Simulation summary

r2SCAN+U gives KV3O5 (P21) a ΔEf of -2.4 eV atom⁻¹.
GGA-PBE predicts that NiHfTa2O8 (P2) has a ΔEf of -2.6 eV atom⁻¹.
r2SCAN meta-GGA predicts that tetragonal Cu2ReTi2H2 (I4mm) has a ΔEf of -0.2 eV atom⁻¹.
r2SCAN meta-GGA gives monoclinic Fe2GeSe5 (C2) a ΔEf of -0.3 eV atom⁻¹.
r2SCAN+rVV10 predicts that rhombohedral Ni2Te (R-3m) has a ΔEf of -0.1 eV atom⁻¹.
r2SCAN+rVV10 predicts that orthorhombic Ta3MnSe8 (Imm2) has a ΔEf of -0.8 eV atom⁻¹.
HSE06 hybrid DFT predicts that SrB2O3F2 (P21) has a ΔEf of -3.1 eV atom⁻¹.
r2SCAN meta-GGA gives cubic Ru6GdCeC2 (Fm-3m) a ΔEf of -0.2 eV atom⁻¹.
rev-vdW-DF2 predicts that Ti2Te2S (P-3m1) has a ΔEf of -1.1 eV atom⁻¹.
r2SCAN+rVV10 gives tetragonal PdK2Br5 (P4/mmm) a ΔEf of -1.2 eV atom⁻¹.
r2SCAN meta-GGA gives monoclinic K4Rb2O3 (C2/m) a ΔEf of -1.1 eV atom⁻¹.
r2SCAN meta-GGA predicts that KBaLaI6 (Fdd2) has a ΔEf of -1.8 eV atom⁻¹.
r2SCAN+rVV10 gives orthorhombic Mo4KO12 (Cmm2) a ΔEf of -2.2 eV atom⁻¹.
rev-vdW-DF2 predicts that triclinic Ge2H3ICl2 (P1) has a ΔEf of -0.3 eV atom⁻¹.
r2SCAN+D4 predicts that triclinic HIClO (P-1) has a ΔEf of -0.3 eV atom⁻¹.
r2SCAN+U gives rhombohedral FeNi2SbO6 (R3) a ΔEf of -1.5 eV atom⁻¹.